Relaxed structures from a DFT study of P on B's site at the P core of the 30° Shockley partial in BP (F-43m)

They can include metastable forms and reference structures, such as a clean host or a free molecule. Learned potentials proposed many of the starting structures, and made any amorphous part.

The defect in the dipole's cell (B287P289, charge +1, net moment 1 μB), relaxed in r2SCAN:
576
Lattice="17.1489 -15.7539 0.7958 16.2748 15.7539 -0.6512 0 0 12.8304" pbc="T T T"
P 10.007 7.54 -0.247
B 11.879 8.189 -0.155
B 22.995 8.19 -0.196
B 13.827 2.947 -0.054
P 13.776 4.911 -0.105
P 19.337 4.909 -0.084
B 15.629 5.562 -0.083
B 21.174 5.571 -0.125
P 15.608 7.525 -0.094
P 21.156 7.525 -0.135
B 17.462 8.174 -0.089
P 17.463 10.135 -0.066
P 11.892 10.165 -0.135
B 13.767 10.806 -0.074
B 19.314 10.781 -0.085
P 17.547 2.289 -0.017
B 19.38 2.949 -0.04
P 19.329 12.739 -0.033
P 13.809 12.773 -0.009
B 15.682 13.429 0.017
P 10.38 -0.362 0.095
B 12.161 0.319 0.051
B 17.625 0.325 0.062
B 10.382 -2.345 0.216
B 21.469 -2.28 0.212
P 8.597 -3.135 0.33
P 23.418 -5.547 0.362
B 8.585 -5.04 0.363
P 25.291 -2.86 0.408
P 6.721 -5.628 0.466
B 25.289 -4.863 0.45
B 4.901 -2.388 0.556
P 4.927 -0.417 0.642
B 27.207 -2.253 0.731
B 3.176 0.33 0.814
P 32.953 -0.338 0.934
B 31.141 0.337 0.974
P 3.363 2.309 0.975
B 5.263 2.954 1.034
P 27.363 -0.283 1.092
P 5.307 4.934 1.106
B 27.598 3.024 1.23
P 27.619 4.965 1.257
B 7.193 5.556 1.254
B 9.072 8.214 1.323
P 7.843 -0.592 1.386
P 9.163 2.249 1.417
P 25.767 2.395 1.412
P 10.971 4.908 1.42
B 23.935 5.608 1.373
P 23.925 7.548 1.379
B 11.017 2.938 1.483
B 22.142 2.967 1.505
P 16.563 4.907 1.531
P 22.106 4.926 1.465
B 12.831 5.565 1.48
B 18.408 5.561 1.521
P 12.815 7.535 1.465
P 18.387 7.521 1.511
B 14.678 8.182 1.506
B 20.234 8.175 1.482
P 14.686 10.148 1.531
P 20.23 10.131 1.501
B 16.547 10.798 1.549
B 20.407 0.333 1.641
P 14.768 2.288 1.577
P 20.318 2.297 1.564
B 16.61 2.945 1.576
P 16.58 12.763 1.609
B 18.438 13.417 1.603
P 13.036 -0.342 1.7
P 18.578 -0.329 1.67
P 24.074 -0.275 1.668
B 9.46 0.309 1.673
B 14.864 0.325 1.674
P 14.962 -13.433 1.758
B 16.819 -12.77 1.753
P 16.864 -10.806 1.81
B 18.726 -10.153 1.829
P 18.744 -8.185 1.85
B 15.035 -7.529 1.842
P 15.022 -5.57 1.828
B 16.866 -4.913 1.82
P 11.294 -2.979 1.831
P 16.825 -2.95 1.771
B 13.118 -2.305 1.777
B 18.667 -2.293 1.771
B 13.185 -10.139 1.854
P 13.191 -8.185 1.869
B 20.607 -7.534 1.891
P 20.601 -5.563 1.872
B 11.322 -4.939 1.876
B 22.462 -4.901 1.931
P 22.43 -2.927 1.864
B 7.666 -2.443 1.92
B 24.282 -2.232 1.923
P 24.355 -8.205 2.03
B 9.499 -7.565 1.963
P 9.495 -5.624 1.965
B 25.76 0.536 1.988
P 26.232 -5.548 2.097
B 5.8 -4.971 2.099
P 5.811 -3.014 2.13
B 28.115 -4.921 2.254
P 28.15 -2.948 2.322
B 30.051 -2.313 2.398
P 2.242 -0.351 2.393
P 6.128 0.23 2.43
B 0.432 0.332 2.426
P 30.236 -0.334 2.564
B 28.46 0.338 2.638
P 6.24 2.404 2.676
P 28.51 2.332 2.778
B 8.174 2.892 2.948
P 8.146 4.894 2.905
B 26.699 5.616 2.881
B 24.839 3.115 2.978
P 24.84 5.015 2.972
B 10.018 5.558 2.992
P 10.009 7.546 2.962
B 23.001 8.182 3.009
P 11.967 2.279 3.136
P 23.056 2.334 3.113
P 13.771 4.908 3.105
P 19.341 4.908 3.123
B 15.625 5.56 3.125
B 21.18 5.57 3.081
P 15.607 7.524 3.114
P 21.159 7.524 3.072
B 11.879 8.193 3.055
B 17.461 8.175 3.119
P 17.463 10.137 3.142
P 11.89 10.169 3.076
B 13.764 10.808 3.138
B 19.315 10.786 3.125
B 23.09 0.355 3.218
P 17.553 2.289 3.19
B 13.818 2.943 3.157
B 19.387 2.948 3.166
P 19.332 12.746 3.183
P 13.802 12.775 3.205
B 15.673 13.429 3.232
P 17.716 -13.437 3.347
P 15.812 -0.332 3.283
P 21.304 -0.316 3.28
B 12.077 0.317 3.293
B 17.643 0.326 3.266
B 14.07 -12.761 3.388
B 19.591 -12.774 3.376
P 14.1 -10.8 3.438
P 19.646 -10.807 3.435
B 15.948 -10.147 3.423
P 15.96 -8.184 3.442
B 17.813 -7.531 3.448
P 17.802 -5.567 3.434
B 14.092 -4.919 3.43
P 14.054 -2.958 3.384
P 19.613 -2.948 3.4
B 10.358 -2.329 3.436
B 15.887 -2.296 3.362
B 21.458 -2.28 3.422
P 10.245 -0.374 3.356
B 21.521 -10.164 3.496
P 10.428 -8.202 3.543
P 21.544 -8.186 3.512
B 12.266 -7.536 3.483
P 12.256 -5.583 3.47
B 19.654 -4.913 3.455
B 23.416 -7.537 3.601
P 23.42 -5.548 3.569
B 8.555 -4.958 3.578
P 8.544 -2.994 3.564
P 25.303 -2.872 3.609
P 6.719 -5.622 3.675
B 25.294 -4.87 3.655
B 4.902 -2.358 3.805
B 27.231 -2.265 3.921
B 25.796 0.532 3.875
B 3.124 0.341 4.029
P 4.872 -0.397 4.105
P 27.473 -0.297 4.191
P 32.927 -0.337 4.168
B 31.112 0.335 4.209
P 3.346 2.313 4.181
B 5.251 2.958 4.274
P 5.304 4.937 4.319
B 27.613 3.029 4.408
P 25.791 2.389 4.477
P 27.624 4.967 4.455
B 7.192 5.554 4.467
B 9.07 8.215 4.534
P 10.961 4.9 4.633
B 23.934 5.609 4.606
P 23.924 7.549 4.601
P 9.127 2.237 4.651
B 10.997 2.925 4.696
B 22.138 2.968 4.722
P 16.563 4.906 4.737
P 22.104 4.926 4.681
B 12.826 5.559 4.689
B 18.407 5.559 4.727
P 12.813 7.531 4.673
P 18.385 7.518 4.717
B 14.677 8.179 4.714
B 20.23 8.169 4.689
P 14.686 10.145 4.738
P 20.225 10.121 4.71
P 24.179 -0.269 4.764
P 14.77 2.288 4.781
P 20.315 2.297 4.78
B 16.611 2.944 4.781
B 16.547 10.796 4.757
P 16.579 12.761 4.817
B 18.431 13.422 4.813
P 13.049 -0.341 4.89
P 18.568 -0.33 4.894
B 14.871 0.324 4.868
B 20.391 0.332 4.871
P 14.954 -13.433 4.973
B 16.813 -12.769 4.968
P 16.861 -10.805 5.02
B 18.723 -10.151 5.039
B 15.036 -7.529 5.049
P 15.022 -5.57 5.036
B 16.866 -4.914 5.028
P 11.296 -2.981 5.034
P 16.824 -2.951 4.98
B 13.119 -2.305 4.979
B 18.665 -2.294 4.981
B 9.268 0.283 4.961
B 13.188 -10.137 5.058
P 13.192 -8.185 5.075
P 18.744 -8.183 5.058
B 20.607 -7.532 5.1
P 20.604 -5.559 5.079
B 11.323 -4.939 5.078
B 22.467 -4.896 5.136
P 22.441 -2.919 5.067
B 24.305 -2.225 5.114
P 24.354 -8.206 5.239
B 9.499 -7.564 5.158
P 9.494 -5.622 5.151
B 7.614 -2.425 5.239
P 26.229 -5.546 5.308
B 5.791 -4.992 5.307
P 5.793 -3.053 5.361
B 28.109 -4.916 5.467
P 28.14 -2.938 5.54
B 30.035 -2.308 5.615
P 7.596 -0.533 5.639
P 2.224 -0.344 5.613
B 0.428 0.336 5.64
B 5.883 0.324 5.616
P 30.149 -0.324 5.801
B 28.307 0.361 5.877
P 6.181 2.28 5.879
P 28.464 2.338 5.991
P 8.129 4.877 6.118
B 26.705 5.605 6.086
B 8.123 2.878 6.157
B 24.901 2.962 6.177
P 24.873 4.933 6.173
B 10.006 5.551 6.201
P 10.005 7.54 6.17
B 22.995 8.186 6.216
P 11.975 2.278 6.339
P 23.082 2.314 6.314
P 13.773 4.909 6.312
P 19.337 4.909 6.332
B 15.627 5.561 6.333
B 21.173 5.57 6.289
P 15.607 7.524 6.322
P 21.156 7.523 6.28
B 11.877 8.188 6.261
B 17.461 8.175 6.326
P 11.89 10.165 6.281
B 13.765 10.806 6.342
B 19.313 10.787 6.332
B 23.226 0.359 6.399
P 17.547 2.288 6.398
B 13.822 2.945 6.362
B 19.38 2.949 6.374
P 17.463 10.137 6.35
P 19.332 12.75 6.388
P 13.806 12.772 6.409
B 15.676 13.429 6.437
P 10.333 -0.367 6.538
P 15.798 -0.333 6.492
P 21.378 -0.318 6.468
B 12.128 0.315 6.475
B 17.625 0.325 6.476
P 17.718 -13.435 6.557
B 14.047 -12.767 6.6
B 19.592 -12.769 6.588
P 14.091 -10.804 6.647
P 19.645 -10.805 6.645
B 15.944 -10.149 6.632
P 17.804 -5.566 6.641
B 14.089 -4.92 6.638
P 14.049 -2.959 6.592
P 19.619 -2.945 6.606
B 10.366 -2.344 6.64
B 15.883 -2.297 6.57
B 21.47 -2.281 6.627
B 21.52 -10.163 6.71
P 10.424 -8.202 6.748
P 15.959 -8.186 6.65
P 21.544 -8.186 6.721
B 12.265 -7.539 6.69
B 17.813 -7.531 6.657
P 12.251 -5.584 6.677
B 19.657 -4.911 6.663
B 23.416 -7.536 6.81
P 23.418 -5.546 6.778
B 8.578 -5.027 6.781
P 8.578 -3.114 6.767
P 25.291 -2.86 6.824
P 6.72 -5.633 6.88
B 25.289 -4.863 6.866
B 4.898 -2.353 6.997
B 27.207 -2.253 7.147
P 4.94 -0.359 7.167
B 3.157 0.335 7.228
P 32.935 -0.337 7.364
B 31.129 0.337 7.399
P 3.354 2.313 7.39
P 27.363 -0.283 7.508
B 5.255 2.958 7.468
P 5.303 4.927 7.529
B 27.598 3.023 7.645
P 27.619 4.964 7.671
B 7.187 5.554 7.675
B 9.069 8.213 7.74
P 9.148 2.241 7.841
P 25.767 2.395 7.827
P 10.965 4.903 7.837
B 23.935 5.606 7.787
P 23.925 7.544 7.791
B 11.006 2.931 7.899
B 22.142 2.966 7.919
P 16.562 4.906 7.945
P 22.106 4.924 7.88
B 12.827 5.562 7.896
B 18.407 5.56 7.936
P 12.814 7.533 7.88
P 18.386 7.519 7.925
B 14.677 8.181 7.921
B 20.231 8.17 7.896
P 14.686 10.148 7.946
P 20.23 10.124 7.914
P 7.675 -0.544 8.012
P 14.768 2.287 7.99
P 20.319 2.296 7.978
B 16.61 2.944 7.99
B 16.547 10.799 7.964
P 16.582 12.764 8.025
B 18.439 13.423 8.019
P 13.036 -0.343 8.109
P 18.579 -0.33 8.083
P 24.074 -0.275 8.084
B 9.387 0.291 8.109
B 14.864 0.324 8.085
B 20.408 0.332 8.055
P 14.958 -13.432 8.177
B 16.814 -12.767 8.174
P 16.862 -10.804 8.228
B 18.723 -10.15 8.248
P 15.023 -5.571 8.242
B 16.867 -4.914 8.234
P 11.294 -2.983 8.245
P 16.826 -2.951 8.185
B 13.117 -2.307 8.19
B 18.668 -2.293 8.185
B 13.185 -10.14 8.269
P 13.191 -8.186 8.283
P 18.743 -8.184 8.267
B 15.035 -7.53 8.257
B 20.606 -7.534 8.309
P 20.601 -5.562 8.288
B 11.323 -4.942 8.289
B 22.462 -4.9 8.347
P 22.43 -2.927 8.279
B 24.282 -2.232 8.339
P 24.353 -8.208 8.447
B 9.5 -7.569 8.374
P 9.496 -5.63 8.374
B 7.648 -2.442 8.361
B 25.76 0.536 8.405
P 26.231 -5.549 8.513
B 5.798 -4.988 8.508
P 5.81 -3.045 8.541
B 28.114 -4.921 8.67
P 28.149 -2.948 8.739
B 6.034 0.294 8.718
B 30.049 -2.314 8.816
P 2.251 -0.343 8.81
B 0.436 0.333 8.849
P 30.232 -0.334 8.986
B 28.457 0.339 9.059
P 6.216 2.26 9.057
P 28.509 2.333 9.196
P 8.135 4.873 9.319
B 26.699 5.614 9.295
B 8.135 2.871 9.354
B 24.838 3.115 9.394
P 24.84 5.015 9.387
B 10.008 5.551 9.406
P 10.006 7.541 9.377
B 23.003 8.175 9.423
P 11.969 2.277 9.547
P 23.056 2.334 9.528
P 13.772 4.908 9.519
P 19.341 4.907 9.538
B 15.626 5.56 9.54
B 21.179 5.567 9.496
P 15.608 7.525 9.528
P 21.159 7.521 9.486
B 11.877 8.19 9.47
B 17.462 8.176 9.533
P 11.889 10.168 9.491
B 19.321 10.789 9.536
B 23.089 0.355 9.634
P 17.553 2.289 9.604
B 13.819 2.943 9.57
B 19.387 2.947 9.581
P 17.467 10.139 9.555
B 13.764 10.808 9.553
P 13.803 12.775 9.62
P 19.352 12.752 9.588
B 15.676 13.43 9.646
P 15.816 -0.332 9.694
P 21.304 -0.316 9.695
B 12.087 0.314 9.697
B 17.645 0.326 9.679
P 17.719 -13.436 9.765
B 14.069 -12.76 9.806
B 19.593 -12.774 9.794
B 15.947 -10.146 9.84
P 17.802 -5.567 9.849
B 14.093 -4.92 9.844
P 14.056 -2.96 9.797
P 19.613 -2.948 9.815
B 10.36 -2.334 9.848
B 15.889 -2.296 9.776
B 21.458 -2.279 9.838
P 10.261 -0.374 9.751
P 14.099 -10.8 9.855
P 19.647 -10.808 9.853
B 21.522 -10.165 9.914
P 15.96 -8.184 9.858
P 21.544 -8.188 9.929
B 12.267 -7.538 9.897
B 17.812 -7.53 9.865
P 12.257 -5.585 9.883
B 19.654 -4.913 9.871
P 10.429 -8.204 9.956
B 23.416 -7.537 10.017
P 23.42 -5.548 9.985
B 8.562 -4.978 9.988
P 8.552 -3.025 9.969
P 25.302 -2.872 10.025
P 6.722 -5.634 10.085
B 25.293 -4.87 10.071
B 4.933 -2.358 10.19
B 27.23 -2.265 10.337
P 5.071 -0.379 10.311
B 25.794 0.532 10.292
B 3.243 0.322 10.398
P 27.47 -0.297 10.608
P 32.935 -0.337 10.584
B 31.116 0.336 10.629
P 3.375 2.303 10.585
B 5.272 2.94 10.658
P 5.311 4.918 10.727
B 27.612 3.03 10.824
P 25.79 2.39 10.893
P 27.623 4.968 10.871
B 7.192 5.551 10.878
B 9.069 8.214 10.948
P 9.132 2.235 11.047
P 10.963 4.899 11.044
B 23.934 5.609 11.022
P 23.925 7.548 11.018
B 11 2.925 11.106
B 22.138 2.968 11.138
P 22.104 4.926 11.097
B 12.827 5.56 11.103
B 18.408 5.559 11.141
P 12.814 7.531 11.087
P 18.386 7.518 11.132
B 14.678 8.179 11.128
B 20.23 8.168 11.103
P 20.227 10.119 11.121
P 24.178 -0.269 11.18
P 14.773 2.288 11.194
P 20.315 2.297 11.195
B 16.613 2.945 11.195
P 16.564 4.906 11.151
P 14.688 10.146 11.152
B 16.551 10.797 11.169
P 16.588 12.762 11.227
B 18.447 13.418 11.217
P 13.063 -0.342 11.295
P 18.568 -0.329 11.309
B 9.32 0.286 11.342
B 14.88 0.325 11.278
B 20.39 0.332 11.287
P 14.957 -13.433 11.39
B 16.816 -12.769 11.384
P 16.862 -10.805 11.436
B 16.865 -4.913 11.444
P 11.305 -2.985 11.442
P 16.824 -2.951 11.395
B 13.126 -2.306 11.391
B 18.665 -2.293 11.396
B 18.724 -10.152 11.455
B 13.187 -10.137 11.474
P 13.192 -8.184 11.491
P 18.744 -8.184 11.474
B 15.035 -7.528 11.465
B 20.607 -7.532 11.515
P 15.022 -5.57 11.452
P 20.604 -5.559 11.495
B 11.327 -4.943 11.491
P 22.44 -2.919 11.482
B 24.304 -2.225 11.529
B 9.501 -7.571 11.573
P 9.499 -5.633 11.563
B 22.467 -4.896 11.552
B 7.636 -2.466 11.624
P 24.354 -8.209 11.653
P 26.229 -5.547 11.723
B 5.795 -5 11.716
P 5.804 -3.064 11.749
B 28.109 -4.916 11.882
P 28.14 -2.939 11.955
B 30.036 -2.308 12.029
P 7.671 -0.569 11.96
P 2.289 -0.349 11.986
B 0.472 0.333 12.039
B 5.949 0.298 11.966
P 30.15 -0.324 12.216
B 28.308 0.361 12.293
P 6.206 2.263 12.275
P 28.465 2.338 12.407
P 8.134 4.875 12.527
B 26.704 5.606 12.503
B 8.136 2.875 12.563
B 24.901 2.962 12.593
P 24.872 4.934 12.59
B 10.009 5.551 12.614
P 11.982 2.281 12.75
P 23.081 2.314 12.73
B 23.225 0.359 12.815
P 15.797 -0.333 12.909
P 21.376 -0.318 12.883
P 17.732 -13.437 12.968
B 14.048 -12.767 13.015
B 19.607 -12.779 12.993
B 15.944 -10.149 13.047
P 14.05 -2.958 13.007
P 19.618 -2.944 13.021
B 15.883 -2.296 12.986
P 14.092 -10.803 13.063
P 19.652 -10.811 13.056
B 21.525 -10.168 13.113
P 15.959 -8.185 13.066
P 21.546 -8.189 13.134
B 12.264 -7.538 13.106
B 17.813 -7.531 13.072
P 12.251 -5.584 13.094
P 17.803 -5.566 13.056
B 14.088 -4.919 13.054
B 19.657 -4.911 13.078
P 10.423 -8.201 13.166
B 23.417 -7.537 13.223
